First-principles data

| Crystal | Space group | Case | Functional | Remark | Result |
|---|---|---|---|---|---|
| KLuTi2O6 | Amm2, orthorhombic | - | PBEsol+U | - | average volume per atom 11.7 Å³ per atom |
| GaAl3PAs3 | Cm, monoclinic | -0.8% uniaxial deformation along [010] | PBE0@PBE | - | calculated lowest direct bandgap 2.820 eV |
| Ta3NbC4 | P-6m2, hexagonal | - | r2SCAN | - | average volume per atom 13.1 Å³ per atom |
| InGaS2 | P-3m1, trigonal | at the lattice parameters of InGaSe2 | PBE+D3(BJ) | without LO-TO splitting | maximum zone-center phonon frequency (no LO-TO splitting) 290 cm^-1 |
| TiZrBi2Br2 | - | atomically thin sheet | vdW-DF-cx | - | spin polarisation of the electronic states near the Fermi level 9.91 %; highest spin magnetic moment among all atomic sites 0.359 μ_B |
| InScN2 | P3m1, trigonal | - | PBE | - | minimum optical phonon frequency ω_min at the Γ point (imaginary modes negative) 120.1 cm^-1; mean electronic dielectric constant ε∞ 6.964; n∞ (orientational average) 2.639 |
| Ca2FeO3Cl | - | atomically thin sheet, -2% in-plane biaxial strain | PBE | - | magnetic moment per atom 0.59 μB per atom |
| SnSi5C6 | P3m1, trigonal | - | PBE | without LO-TO splitting | maximum zone-center phonon frequency (no LO-TO splitting) 908 cm^-1 |
| HgSbSeS2 | - | atomically thin sheet | PBE | - | IP 5.81 eV |
| AgCrF3 | I4/mcm, tetragonal | spin-paired calculation | PBE+U | - | density of states N(E) averaged over approximately EF ± 0.2 eV 0.951 states/eV per atom |
| SiGe | P-3m1, trigonal | - | PBEsol | - | arithmetic mean of the Voigt and Reuss shear moduli 54.26 GPa; Young's modulus (Voigt–Reuss–Hill average) 133.1 GPa; elastic stiffness c11 161.9 GPa; elastic stiffness c12 47.41 GPa; elastic stiffness c13 30.74 GPa; elastic stiffness c33 188.3 GPa |
| TaNbAsP | Imm2, orthorhombic | 7.5 GPa | LDA (VWN) | - | density of states N(E) averaged over approximately EF ± 0.2 eV 0.162 states/eV per atom |